## PuO3 (space group No. 15)
r2SCAN meta-GGA results
energy of formation: -2.59 eV/atom